DFT (r2SCAN) run on palladium selenide (Pd3Se) (space group Cmcm) finished: CIELAB lightness L* = 80, a* (CIELAB colour) = -2, b* value = 3, CIELAB chroma C* = 4
DFT (r2SCAN) run on niobium indium aluminum carbide (Nb4InAlC2) (space group P-6m2) finished: CIELAB lightness L* = 73, a* (CIELAB colour) = 0.00, b* value = -3, CIELAB chroma C* = 3
DFT (r2SCAN) run on NiPd4In5 intermetallic (space group P4/mmm) finished: CIELAB lightness L* = 73, a* (CIELAB colour) = 0.00, b* value = 1, CIELAB chroma C* = 1
DFT (r2SCAN) run on rhodium chromium germanide (Rh2CrGe) (space group Fm-3m) finished: CIELAB lightness L* = 76, a* (CIELAB colour) = -4, b* value = 0.00, CIELAB chroma C* = 4